{"formula": "restructured a-HfO2 with F after adsorption of 3.3 HF molecules per nm²", "case": "1.20 nm² cell", "xc": "HSE06//r2SCAN+rVV10", "remark": "a rebuilt layer, which a real surface needn't reach; one patch of a glass that a learned potential made", "Ev of the slab's upper half relative to E_vac [eV]": -8.73, "conduction band edge of the slab's upper half on the absolute (vacuum) scale [eV]": -2.44}